DFT results

According to DFT (r2SCAN), YNiGa<sub>6</sub> [P4/mmm] has a CIELAB lightness of 82, a color coordinate a* of -2, a yellowness (b*) of 1 and a chroma (C*<sub>ab</sub>) of 2.
According to DFT (r2SCAN), MnAg<sub>2</sub>Zn<sub>4</sub> [Cmmm] has a CIELAB lightness of 84, a color coordinate a* of 3, a yellowness (b*) of -4 and a chroma (C*<sub>ab</sub>) of 5.